Cu4 K2 O3 (No. 119) (temperature: 300, grain: 20) was studied in Boltzmann equation in PET-MAD, on a structure that the potential relaxed and DFT didn't, where its off-diagonal fraction κ$_{OD}$/κ$_L$ at 300 K (phonon Boltzmann transport, MLFF) equals 32.74 %, its fraction of the scattering of heat-carrying phonons arising from four-phonon (4ph) processes at 300 K in a Boltzmann transport calculation with a machine learning interatomic potential (MLIP) equals 10.8 %, its cutoff MFP giving half of the total lattice thermal conductivity at 300 K by the BTE with a machine-learned force field equals 12.4 nm, its a-axis lattice thermal conductivity at 300 K (BTE, machine-learned potential) equals 0.69 W/(m·K), its MLIP-based phonon thermal conductivity in the b direction at 300 K from Boltzmann transport theory equals 0.69 W/(m·K) and its lattice thermal conductivity along the c axis at 300 K (BTE, MLIP) equals 1.12 W/(m·K).

Within HSE06 hybrid DFT, Au1 Ho1 S2 (No. 166) (remark: 4f levels left out) is found to have a theoretical energy band gap of 2.7 eV.

Within r2SCAN meta-GGA, Ge1 Mn3 O8 (No. 65) (temperature: 300) is found to have a four-phonon (4ph) share of scattering among the phonons responsible for heat transport at 300 K from the Peierls–Boltzmann equation in r2SCAN of 3.0 % and a phonon mean free path at which the normalized cumulative κ$_L$ reaches 0.5 (BTE with r2SCAN, T = 300 K) of 86.7 nm.

H1 N4 Sc5 (No. 87) was studied in r2SCAN meta-GGA, where its second-highest principal plasma energy divided by the highest equals 1, its total solar absorptance of a smooth, flat surface equals 60 %, its visible light transmittance of a film 200 nm thick equals 1 %, its negative of the ratio of the real to the imaginary part of the permittivity at 555 nm equals 0.00, its reflectance at 555 nm equals 20 % and its 555 nm reflectivity contrast between light polarizations equals 3 points.